Simulation summary

compound & case & theory & remark & result \\
\hline
freestanding (111)-oriented HfO2 thin film 5 cation layers thick, cut from the ferroelectric orthorhombic Pca2_1 phase & polar axis along c, 1 H2O adsorbed on each surface per 45 Å² cell & r2SCAN+rVV10 & the same calculation in HSE06 missed its lab check; sensitive to the arrangement of H; the k-mesh can miss a band edge & bulk-referenced ionization potential of the positively polarized surface 6.30 eV; ionization energy from the bulk VBM at the negative polar surface 8.35 eV \\
freestanding (011)-oriented ZrO2 thin film 8 cation layers thick, cut from the ferroelectric orthorhombic Pca2_1 phase & P ∥ c, NH2⁻(ads) on the P+ face and H⁺(ads) on the P− face, 1 of each per 38 Å² cell & r2SCAN+rVV10 & not checked against measurements; sensitive to the arrangement of H; the k-mesh can miss a band edge & ionisation energy of the positively polarised face 5.83 eV; ionization energy of the negative polar surface 4.98 eV; EA (positive polar face) 2.81 eV; electron affinity E_vac − EC on the side with negative bound polarization charge 1.96 eV; calculated VBM–CBM gap (counting any surface states) 3.02 eV \\